DFT results

* tetragonal Zn4CaSr5 in No. 123, (110) facet, d_slab = 10.9 Å: PET-MAD-S 1.6 (machine-learned potential) surface energy σ 0.53 J/m2